Calculated properties

| Formula | Space group | Case | Functional | Result |
|---|---|---|---|---|
| ordered NiGe₀.₅Si₀.₅(010) | #11 | 10.1 Å thin film | DFT (PBEsol) | density of states within about 0.2 eV of the Fermi energy 0.390 states/eV per atom |
| α-LiGaO₂(11-20) | #166 | 8.7 Å thin film | WC | EA 3.37 eV |
| HgGeBr₆ | - | 2D form | DFT-LDA | VBM depth below vacuum 7.00 eV |
| Nb2AsP | Pc | (010) surface, 9.6 Å film | DFT (PBEsol) | work function φ 3.94 eV |
| norsethite BaMgC₂O₆(11-20) | #166 | 7.6 Å thin film | DFT (PBE) | average nearest-neighbor distance ⟨dNN⟩ 1.506 Å; slab thickness d between the centres of the outermost atoms 6.990 Å; smallest interatomic separation 1.269 Å |
| ordered Ga₀.₅Al₀.₅P(010) | #26 | 6.7 Å thin film | DFT (PBE) | VBM depth below vacuum 5.58 eV |
| BaMn₂P₂ | #139 | substitutional arsenic on the phosphorus site (As_P), 1 out of 10 | DFT (PBEsol) | energy of substitution 0.68 eV |
| AlCl3 | C2/m | sheet, 1 layer | PBE+D3(BJ) | VBM depth below vacuum 7.91 eV |
| PdCdO₃ | #9 | - | SevenNet-l3i5+D3(BJ) (machine-learned potential) | enthalpy of formation -0.45 eV atom⁻¹ |
| PtSSe | #12 | 2D form, 1-layer | rev-vdW-DF2 | EA 4.67 eV |
| InGaScAl₃N₆ | #8 | - | PET-OMat-S (machine-learned potential) | Debye temperature (elastic) 615.2 K |
| TaNbCN(11-20) | #160 | 9.4 Å thin film | RPBE | work function φ 3.69 eV |